PdAg (P21/m); DFT-PBEsol; bulk modulus 156 GPa
AlCuF6 (#147); optPBE-vdW (remark: doubtful); theoretical band gap 0.9 eV